Calculated properties

According to r2SCAN+rVV10 with HSE06 band edges, sodium bromide (110) [Fm-3m]/Cu2HgSiTe4(110) [I-42m], lattice match 3 has a valence band offset ΔEv (positive if lower in Cu2HgSiTe4) of -2.47 eV and a conduction band offset ΔEc (positive if lower in Cu2HgSiTe4) of 2.18 eV.